Simulation summary

| formula | space group | method | result |
|---|---|---|---|
| V3Co5 | Cmmm | DFT (PBEsol) | density of electronic states g(E) within roughly 0.4 eV on either side of the Fermi level 1.147 states/eV per atom; DOS spin polarization near E_F 0.80 %; maximum site-projected spin moment 0.085 Bohr magnetons |
| ScNiAl4 | P2_1/m | SG4 | density of electronic states g(E) within roughly 0.4 eV on either side of the Fermi level 0.330 states/eV per atom |